DFT results

| crystal | space group | system | functional | remark | result |
|---|---|---|---|---|---|
| Al4PAs3 | Pm | - | optPBE-vdW | - | direction-averaged hole mass m_h (harmonic mean) 0.311 m_e |
| LaWN3 (lanthanum tungsten nitride) | Pmc2_1, No. 26 | - | mTASK | - | direction-averaged hole mass m_h (harmonic mean) 0.722 m_e |
| Rb2TlKH4 | Cmmm, No. 65 | - | DFT-PBEsol | - | direction-averaged hole mass m_h (harmonic mean) 0.934 m_e; Hill shear modulus 10.68 GPa; VRH-averaged elastic modulus E 25.95 GPa; Hill-averaged Poisson ratio 0.215; isotropic aggregate V_P 2.769 km/s |
| Cu2ZnSiSe2Te2 | Fmm2, No. 42 | - | DFT-r2SCAN | - | direction-averaged hole mass m_h (harmonic mean) 0.237 m_e; frequency of the highest optical mode at Γ in the computed cell 371.4 cm^-1 |
| HgScOSe | C2/m, No. 12 | - | DFT (LDA) | - | direction-averaged hole mass m_h (harmonic mean) 0.569 m_e |
| MgAg2SiS4 | I-4, No. 82 | - | DFT-PBEsol | - | direction-averaged hole mass m_h (harmonic mean) 1.095 m_e; Hill shear modulus 17.78 GPa; VRH-averaged elastic modulus E 49.03 GPa; C11 83.64 GPa; C12 59.72 GPa |
| Zn2Sn2S3Se | Cm, No. 8 | - | DFT-r2SCAN | - | direction-averaged hole mass m_h (harmonic mean) 1.151 m_e |
| PbMgSnSe3 | Imm2, No. 44 | - | AM05 | doubtful | direction-averaged hole mass m_h (harmonic mean) 0.187 m_e |
| CaMgTe2 | Cmcm, No. 63 | - | LMBJ | - | direction-averaged hole mass m_h (harmonic mean) 0.406 m_e |
| BiPSe2I2 | Pm | - | N12 | - | direction-averaged hole mass m_h (harmonic mean) 0.921 m_e |
| Cs3InCl6 | R-3 | - | BLYP | doubtful | direction-averaged hole mass m_h (harmonic mean) 4.055 m_e |
| Ba2SrPbTe2S2 | P2/m, No. 10 | - | DFT-PBEsol | doubtful | direction-averaged hole mass m_h (harmonic mean) 0.478 m_e |
| Mg2Si2P3Sb | C2, No. 5 | - | DFT-r2SCAN | - | direction-averaged hole mass m_h (harmonic mean) 0.320 m_e |
| ScSi2TaO8 | I-4 | - | DFT-PBEsol | - | direction-averaged hole mass m_h (harmonic mean) 1.431 m_e; Hill shear modulus 109.1 GPa; VRH-averaged elastic modulus E 284.6 GPa; C11 467.7 GPa; C12 192.5 GPa |
| CsAsSTe | R3m | - | DFT-PBEsol | doubtful | direction-averaged hole mass m_h (harmonic mean) 0.463 m_e |
| Al4TeSeS2Br4 | P1 | - | r2SCAN+D4 | - | direction-averaged hole mass m_h (harmonic mean) 1.283 m_e; formation energy referenced to the P-1 phases of Al2SeSBr2 and Al2TeSBr2 4.692 meV/atom |
| MgAlGaSnAs4 | I-4, No. 82 | - | r2SCAN+D3(BJ) | - | direction-averaged hole mass m_h (harmonic mean) 0.211 m_e; formation energy referenced to the I-42m phases of MgGa2SnAs4 and MgAl2SnAs4 1.325 meV/atom |
| CsRbAuI | F-43m, No. 216 | - | DFT-r2SCAN | - | direction-averaged hole mass m_h (harmonic mean) 1.014 m_e |
| CsIF6 (cesium hexafluoroiodate(V)) | R-3, No. 148 | - | DFT-r2SCAN | doubtful | direction-averaged hole mass m_h (harmonic mean) 4.489 m_e |
| Al4GaP4As | Imm2, No. 44 | - | DFT-PBEsol | - | direction-averaged hole mass m_h (harmonic mean) 0.315 m_e |
| Cd5ZnSe3Te3 | P3m1, No. 156 | - | DFT-PBEsol | doubtful: the gap is so narrow that the bands may be inverted | direction-averaged hole mass m_h (harmonic mean) 0.133 m_e |
| ZnTl2SnP4 | I-42m, No. 121 | - | r2SCAN+rVV10 | doubtful: the gap is so narrow that the bands may be inverted | direction-averaged hole mass m_h (harmonic mean) 0.047 m_e |
| MgZn2SeTe2 | P3m1 | - | DFT-r2SCAN | - | direction-averaged hole mass m_h (harmonic mean) 0.290 m_e |
| SrZnSeO5 | C2/c, No. 15 | - | EV93 | - | direction-averaged hole mass m_h (harmonic mean) 2.027 m_e |
| GaAl2BAs4 | P3m1 | - | DFT-r2SCAN | - | direction-averaged hole mass m_h (harmonic mean) 0.191 m_e |
| rock-salt barium telluride | Fm-3m, No. 225 | at p = 2 GPa | DFT-r2SCAN | - | direction-averaged hole mass m_h (harmonic mean) 0.405 m_e |
| InAlS3 | R3c, No. 161 | - | DFT-PBEsol | - | direction-averaged hole mass m_h (harmonic mean) 0.654 m_e; Hill shear modulus 39.23 GPa; VRH-averaged elastic modulus E 102.5 GPa; C11 153.7 GPa; C12 72.58 GPa |
| Ca2Ga2Al2Se7S | Pm, No. 6 | - | DFT-HSE06 | doubtful | direction-averaged hole mass m_h (harmonic mean) 1.092 m_e |
| LaYNb2O8 | I-4 | - | DFT-PBEsol | doubtful | direction-averaged hole mass m_h (harmonic mean) 1.877 m_e |
| SrCaAsI | R3m, No. 160 | - | DFT-r2SCAN | - | direction-averaged hole mass m_h (harmonic mean) 0.688 m_e |
| KLiPdF6 | P312, No. 149 | - | mBEEF | doubtful | direction-averaged hole mass m_h (harmonic mean) 7.244 m_e |
| HgPb2ICl3 | Cm, No. 8 | - | DFT-PBEsol | - | direction-averaged hole mass m_h (harmonic mean) 0.511 m_e; Hill shear modulus 4.41 GPa; VRH-averaged elastic modulus E 11.53 GPa; frequency of the highest optical mode at Γ in the computed cell 177.9 cm^-1; Hill-averaged Poisson ratio 0.308; isotropic aggregate V_P 1.680 km/s |